formula, symmetry, system, theory, result
BaLaPd₂Sb₂, "P3̄m1, #164", -, WC, D(E) averaged from about 0.2 eV below to about 0.2 eV above EF 0.389 states/eV per atom
IrGe4, P3121, "Ag substituting for Ge (site 1 of 3), 1 in 24", DFT-r2SCAN, "cell parameter a 6.228 angstrom; unit cell dimension c 7.830 angstrom; doped-site bond distance d_avg, averaged over the 9 nearest neighbours 2.823 angstrom; change in average atomic volume 0.229 %"
GeAs₂Te₄, "R3̄m, #166", "In-for-Ge substitution (In_{Ge}), on 1 of 4 sublattice sites", SG4, theoretical E_LUMO − E_HOMO 0.000 eV
TiCoAl, Cmcm, "(010) surface, 10.4 Å film", MS-PBEl, electron work function 4.2 eV